First-principles data

We ran RPBE on a regular Si-O bond near the interface of SiO2 on Si(001) (0.7 Å into the amorphous SiO2 from interface 1, total charge 0, reaction: among the atoms of Si-O + H2, a step that breaks H-H and forms Si-H and O-H) (remark: one path at one site in one model; not checked against measurements) and found that its reaction energy (final less initial state) is 1.40 eV.